[r2SCAN+rVV10] substitutional ytterbium at the Hf site in the 180° polarization domain wall lying on (010) in Pca2_1 Hf₀.₅Zr₀.₅O₂, with the tetragonal pattern reversed and the polar layers in register, which is locally Pbca, cations ordered in planes that alternate along c, charge -1, defect at (0, 0, 0) of the non-polar parent's cell, one defect per 53 Å² of wall: shortest bond length of Yb at its most favorable position at the domain wall = 2.15 angstrom, q_Bader(Yb) at the most stable domain-wall site = 2.21 e, shortest ytterbium bond in the energetically preferred domain = 2.14 angstrom, Bader partial charge of the ytterbium atom in its preferred domain = 2.21 e